Calculated properties

With r2SCAN+SOC, we obtain for a (1 0 0)-oriented orthorhombic Ga₃AlP₃As surface [Pmm2, orthorhombic] (t_film = 9.7 Å) (remark: doubtful: it includes the strain energy of another functional's geometry) an E_surf of 0.9 J m-2.
Calculations on Li substituting for Zn in B2 YbZn [Pm-3m] (1 in 16) with r²SCAN yield a lattice parameter a of 3.555 Å, an average of the 8 shortest interatomic distances from the doping site of 3.145 Å and a per-atom volume change ΔV/V0 of 0.912 %.
Calculations on a (1 1 0)-oriented tetragonal IrRhNi₂Al₄ surface [P4/mmm, tetragonal] (t_film = 10.4 Å) with GGA-PBEsol yield an electron work function of 4.9 eV.
With MS1, we obtain for a (1 1 0)-oriented cubic BaSrPdAg surface [F4̄3m, cubic] (t_film = 13.5 Å) a DOS within ~0.2 eV of EF of 0.630 states/eV per atom.
Calculations on Co substituting for Si in Hf5Si3 [P63/mcm] (1 in 12) with HISS yield a DOS within ~0.4 eV of EF of 0.423 states/eV per atom.
With HSEsol, we obtain for SrCaZn2Cl8 [I-4] a calculated band gap Eg of 5.9 eV.
Calculations on the (100) surface of Mn2Hg5 [P4/mbm] (4.9 Å film) with LDA (remark: doubtful: it includes the strain energy of another functional's geometry) yield an E_surf of 1.5 J m-2.
Calculations on a neutral H interstitial in CaMgSb2 [Pmmn] (32-atom cell, from the pure elements) with HSE (remark: doubtful: it includes the strain energy of another functional's geometry) yield an E_f of 0.8 eV.
With GGA-PBEsol, we obtain for Au substituting for Pt (next to 8 Cr and 4 Pt) in Cr5Pt3 [Cmmm] (1 in 12) (remark: doubtful) an energy of substitution of 1.0 eV.
Calculations on trigonal TlHgInCl₆ [P312, trigonal] with GGA-PBEsol yield a heat of formation of -1.0 eV atom⁻¹.
With GGA-PBEsol, we obtain for rhombohedral K₄CdP₂ [R3̄m, rhombohedral] a compression modulus of 18 GPa.
Calculations on monoclinic Mg₂GaGe [P2₁/m, monoclinic] with AM05 yield a DOS within ~0.2 eV of EF of 0.220 states/eV per atom.
Calculations on orthorhombic PtB [Fmmm, orthorhombic] with r²SCAN yield a 589 nm reflectivity of 40.86 %, an optical constant n at 589 nm of 3.764, an extinction coefficient at 589 nm of 1.663 and an extinction coefficient at 193 nm of 1.935.
Calculations on scandium-site hafnium (next to 5 Br and 1 Co) in rhombohedral Sc₇CoBr₁₂ [R3̄, rhombohedral] (Hf doping level: 14.3%) with PBEsol+U yield a net spin magnetization integrated over the cell of 1.001 μB and a maximum site-projected spin moment of 0.728 μB.
Calculations on cubic CuAl₂O₄ [Fd3̄m, cubic] with r2SCAN+D3(BJ) yield a net spin moment of 0.1 μB per atom.
With r²SCAN, we obtain for a (1 1 0)-oriented tetragonal Pd₂InAl surface [P4/mmm, tetragonal] (t_film = 4.3 Å) (remark: doubtful) an electron work function of 4.6 eV.
Calculations on tetragonal TaCu₂Al [P4mm, tetragonal] with GGA-PBEsol yield a heat of formation of -0.1 eV atom⁻¹.
Calculations on C substituting for P in Ni5ZnP [P4/mmm] (1 in 4) with r²SCAN yield a DOS within ~0.4 eV of EF of 0.921 states/eV per atom.
With rev-vdW-DF2, we obtain for orthorhombic Cd₄HgSeTe₄ [Imm2, orthorhombic] (remark: doubtful: it includes the strain energy of another functional's geometry) a heat of formation of -0.3 eV atom⁻¹.
Calculations on a (0 0 1)-oriented monoclinic Zn₂WO₄ surface [C2/c, monoclinic] (t_film = 6.5 Å) with SOGGA (remark: doubtful: it includes the strain energy of another functional's geometry) yield an E_surf of 0.8 J m-2.
Calculations on a (1 1 0)-oriented monoclinic RbTlO surface [C2/m, monoclinic] (t_film = 10.6 Å) with r²SCAN yield an ionization potential (IP) of 3.0 eV.
With LDA, we obtain for cubic HfZrIr₆B [F4̄3m, cubic] (remark: doubtful: it includes the strain energy of another functional's geometry) a mixing energy relative to Zr₂Ir₆B and Hf₂Ir₆B in the Fm3̄m structure of 0.219 meV atom⁻¹.
Calculations on orthorhombic SrCuO₂ [Cmmm, orthorhombic] with SevenNet-0 (machine-learned potential) yield an isotropic shear modulus μ (Hill approximation) of 58.37 GPa, an E_VRH of 148.6 GPa, an elastic stiffness coefficient c11 of 225.1 GPa, an elastic stiffness coefficient c12 of 118.6 GPa, an elastic stiffness coefficient c13 of 44.87 GPa and an elastic stiffness coefficient c33 of 156.0 GPa.
With WC, we obtain for a (1 1 0)-oriented tetragonal Ca₄ZnAl surface [P4/mmm, tetragonal] (t_film = 5.2 Å) (remark: doubtful) a DOS within ~0.2 eV of EF of 0.923 states/eV per atom.
Calculations on a neutral chromium monovacancy (site 2 of 4) in trigonal Ta₃Cr₈Ga [P3m1, trigonal] (36-atom supercell, referenced to the pure elements) with r2SCAN-L (remark: doubtful: it includes the strain energy of another functional's geometry) yield an E_f of 2.2 eV.
With HSE03+SOC, we obtain for a (1 0 0)-oriented tetragonal Pd₂AuGa₂ surface [P4/mbm, tetragonal] (t_film = 7.1 Å) (remark: doubtful: it includes the strain energy of another functional's geometry) an E_surf of 1.4 J m-2.
Calculations on scandium-site zirconium in monoclinic ScO₂ [C2/m, monoclinic] (site fraction 1/8) with HSE yield a calculated largest Eg near the Fermi energy of 2.111 eV, a calculated highest occupied to lowest unoccupied eigenvalue gap of 0.000 eV, a net spin magnetization integrated over the cell of 1 μB and a maximum site-projected spin moment of 0.241 μB.
With r2SCAN+D3(BJ)-ATM, we obtain for selenium-site nitrogen in tetragonal AgIn₅S₄Se₄ [P4̄2m, tetragonal] (site fraction 1/8) (remark: doubtful: it includes the strain energy of another functional's geometry) an energy of substitution of 3.1 eV.
Calculations on zirconium-site hafnium in monoclinic MgZrAu₆ [C2/m, monoclinic] (site fraction 1/4) with r2SCAN+SOC yield a DOS within ~0.4 eV of EF of 0.341 states/eV per atom.
With HSE, we obtain for a neutral rhodium monovacancy in a sheet of RhPoBr (supercell size: 36 atoms) a calculated largest Eg near the Fermi energy of 1.174 eV, a calculated highest occupied to lowest unoccupied eigenvalue gap of 1.174 eV, a net spin magnetization integrated over the cell of 1 μB and a maximum site-projected spin moment of 0.374 μB.
Calculations on orthorhombic TiPt₅Au₃ [Imm2, orthorhombic] with r2SCAN+SOC (remark: doubtful: it includes the strain energy of another functional's geometry) yield a heat of formation of -0.3 eV atom⁻¹.
With r2SCAN+SOC, we obtain for trigonal Ca₃LaPt₈ [P3m1, trigonal] a DOS within ~0.4 eV of EF of 0.555 states/eV per atom.